{"formula": "oxidative addition NiCl2(g) + SiH2Cl2(g) → NiH(SiHCl2)Cl2(g)", "xc": "PW6B95-D3(BJ)//ωB97X-D3(BJ)", "remark": "the same calculation in ωB97M-V missed its lab check on transition metals' reaction enthalpies; spin-contaminated; a species has a lower, rearranged form; a species is a high-lying singlet, not what would really form", "298 K reaction enthalpy [kJ mol⁻¹]": 163.0}